Simulation summary

Task: estimate the r²SCAN result for the (101̄0) face of CrFe₂ (space group P3̄m1).
Answer: surface formation energy 3.01 J/m²

Q: What does r²SCAN give for the (112) face of Rb₂Zn₂BeSe₄ (space group Ibam)?
A: The surface formation energy is 0.32 J/m².

Q: What does r²SCAN+rVV10 give for the (110) face of Ga₄As₂S₃ (space group Cmc2₁)?
A: The surface formation energy is 0.59 J/m².

Task: estimate the r²SCAN+rVV10 result for the (001) surface of Ba2C3 (space group C2/m).
Answer: surface formation energy 0.64 J/m²

Q: What does r²SCAN give for the (101̄) face of CrTa₁₂O₃₃ (space group C2) (non-spin-polarized)?
A: The surface formation energy is 1.01 J/m².

Task: estimate the r²SCAN+rVV10 result for the (210) face of cubic potassium tantalate.
Answer: surface formation energy 1.44 J/m²

Q: What does r²SCAN+rVV10 give for the (001) face of DyICl₂ (space group C2/m)?
A: The surface formation energy is 0.09 J/m².

Task: estimate the r²SCAN result for the (101̄7) face of SrCu₂Al (space group R3̄m).
Answer: surface formation energy 1.02 J/m²

Task: estimate the r²SCAN result for the (110) surface of VMnFeSi (space group F-43m) (no spin).
Answer: surface formation energy 3.22 J/m²

Q: What does r²SCAN give for the (011̄3) face of Sc₃HfN (space group P3m1)?
A: The surface formation energy is 1.48 J/m².

Task: estimate the r²SCAN+rVV10 result for the (111) face of CaMgSnS₄ (space group Pmc2₁).
Answer: surface formation energy 0.79 J/m²

Q: What does r²SCAN give for the (211) face of Nb₂MoGe₂ (space group P4/mbm)?
A: The surface formation energy is 1.58 J/m².

Task: estimate the r²SCAN+rVV10 result for the (0001) face of bismuth sulfide (space group R3̄m).
Answer: surface formation energy 0.14 J/m²

Task: estimate the r²SCAN result for the (101̄0) face of Ru₂Ir₃B₃ (space group P6₃/mmc).
Answer: surface formation energy 2.46 J/m²

Q: What does r²SCAN give for the (011) surface of Ca8Ga12O25(O2) (space group Amm2)?
A: The surface formation energy is 1.11 J/m².

Q: What does r²SCAN+rVV10 give for the (001) face of InTe₃ (space group P4/nmm)?
A: The surface formation energy is 0.19 J/m².

Task: estimate the r²SCAN result for the (100) surface of Ba2Sr2Hf3Nb4O15 (space group P4/mmm).
Answer: surface formation energy 1.31 J/m²

Q: What does r²SCAN give for the (110) face of CuBe₂AlS₄ (space group Pmn2₁)?
A: The surface formation energy is 0.42 J/m².

Q: What does r²SCAN give for the (11-21) surface of HfTi2Mo3C6 (space group P63/mcm)?
A: The surface formation energy is 2.90 J/m².

Q: What does r²SCAN give for the (001) face of Cs₃WAsSe₃ (space group Pnma)?
A: The surface formation energy is 0.18 J/m².

Q: What does r²SCAN+rVV10 give for the (100) face of Tl₂Se₂O₇ (space group C2/c)?
A: The surface formation energy is 0.22 J/m².

Q: What does r²SCAN give for the (331) face of RhPdIn₂ (space group Fm3̄m)?
A: The surface formation energy is 1.05 J/m².

Task: estimate the r²SCAN+rVV10 result for the (321) face of La₄Ge₃ (space group I4̄3d).
Answer: surface formation energy 1.15 J/m²

Q: What does r²SCAN give for the (105) face of Ta₂VO₆ (space group I4₁/amd)?
A: The surface formation energy is 1.11 J/m².

Task: estimate the r²SCAN result for the (010) face of Li₂ZnSiS₄ (space group Pc).
Answer: surface formation energy 0.37 J/m²

Q: What does r²SCAN give for the (0001) face of Mg₉W₁₂(OH)₂S₂₄I₄Cl₁₂ (space group P3) (same orientation, cut at a different position)?
A: The surface formation energy is 0.01 J/m².

Task: estimate the r²SCAN result for the (102) face of ordered Cs₀.₅Rb₀.₅F (space group Pnma).
Answer: surface formation energy 0.26 J/m²

Q: What does r²SCAN give for the (201) face of ZrRuTe (space group Pnma)?
A: The surface formation energy is 1.05 J/m².

Task: estimate the r²SCAN result for the (110) face of Li₂PdSn (space group F4̄3m).
Answer: surface formation energy 0.88 J/m²

Task: estimate the r²SCAN result for the (001) face of β-zirconium monosilicide (space group Cmcm).
Answer: surface formation energy 1.86 J/m²

Q: What does r²SCAN give for the (010) surface of TlSr2TaO6 (space group P21/c)?
A: The surface formation energy is 1.09 J/m².

Q: What does r²SCAN+rVV10 give for the (20-1) surface of BaSrIr (space group P21/m)?
A: The surface formation energy is 0.39 J/m².